{"formula": "RuCoSi4", "sg": "R-3m", "case": "at 5 GPa", "xc": "DFT-r2SCAN", "calculated band gap E_g [eV]": 0.00}